Compound	Space group	Case	observed	Theory	Remark	Result
Au2CdPbS4	Pmn21	-	-	PBEsol	-	average volume per atom 24.0 Å³ per atom
orthorhombic cadmium hexafluorozirconate (CdZrF6)	Cmme	keeping the PbZrF6 lattice	-	HLE16	-	average electron effective mass 1.75 m_0
monoclinic Ge2H2Cl4	P2_1/c	-	-	rVV10	-	E_f -0.65 eV atom⁻¹
triclinic Cd6PbZn3S2Te8	P1	-	-	mBJ	-	calculated energy band gap 1.57 eV
tetragonal Ga5CoY	P4/mmm	+1.5% (001) biaxial strain	-	PBEsol	-	near-Fermi-level density of states (DOS, window half-width ≈ 0.2 eV) 0.282 states/eV per atom; strain-induced change in total energy 4.134 meV per atom; mean in-plane stress σ_∥ (positive = tensile) 2.815 GPa
AlO	Imm2	-	-	r2SCAN	-	harmonic average of the effective mass of holes over crystal directions 1.377 m_0; modulus of rigidity (Hill average) 47.82 GPa; Young's modulus (Voigt–Reuss–Hill average) 125.9 GPa; ν_VRH 0.317; longitudinal sound velocity v_l (polycrystalline) 8.521 km s⁻¹
tetragonal GaFeMo	I4mm	-	-	PBEsol	doubtful; without LO-TO splitting	highest optical phonon frequency at Γ 272 cm-1
orthorhombic NaAs3O4I2	Amm2	under 8 GPa pressure	-	r²SCAN+D3(BJ)	-	harmonic average of the effective mass of holes over crystal directions 0.552 m_0
hexagonal Cu2CeCd	P6_3/mmc	-	-	MS1	doubtful: it includes the strain energy of another functional's geometry	E_f -0.15 eV atom⁻¹
orthorhombic PbSnZn2As2Sb2	Fmm2	-	-	PET-OMAD-S (machine-learned potential)	-	total energy with respect to the C2-ordered phase 2.656 meV per atom
trigonal GaCoRbF6	P-31m	-	-	PBEsol	-	total magnetic moment per atom 0.36 μB per atom
fcc krypton	-	-	-	rSCAN	doubtful	harmonic average of the effective mass of holes over crystal directions 2.050 m_0
Mo5Ge3	I4/mcm	+1.5% uniaxial strain along [001]	unstrained Mo5Ge3 (I4/mcm): band gap 0 eV (metallic, no gap)	HSE06	-	calculated energy band gap 0.00 eV
Mn2B	I4/mcm	-	formation enthalpy -91.6 kJ/mol, or -0.316 eV/atom (tetragonal, 298 K)	RPA@r²SCAN	-	E_f -0.39 eV atom⁻¹
Au2CdZn	I4/mmm	-	-	SCAN	doubtful: it includes the strain energy of another functional's geometry	relative energy vs. the P4/mmm polymorph 51.37 meV per atom
Zr4WN4	I4/m	-	-	r2SCAN	-	average volume per atom 12.7 Å³ per atom